Calculated properties

orthorhombic Re2CuAl (space group No. 47) | r2SCAN+rVV10 | density of states within about 0.2 eV of the Fermi level: 0.817 states/eV per atom | mean Fermi velocity: 4.804 10⁵ m/s